Calculated properties

compound & symmetry & theory & result \\
\hline
C6H5ClIN & P2_12_12_1 & r²SCAN+rVV10 & hole mass along the a-axis 1.9 m_e \\
Rb3SbSe4 & Pnma & r²SCAN+rVV10 & effective hole mass parallel to b 2.5 m_e; hole mass along the a-axis 5.7 m_e; effective mass of holes in the c direction 6.0 m_e \\
RaCmCl5 & C2/c & r²SCAN+rVV10 & hole mass mh at 18 degrees from [10−1] 0.91 m_e; hole mass mh at 5 degrees from [101] 1.9 m_e; effective hole mass parallel to b 8.6 m_e \\
Na3Ac3US8 & R-3m & r²SCAN+rVV10 & mh* (ab plane) 2.3 m_e \\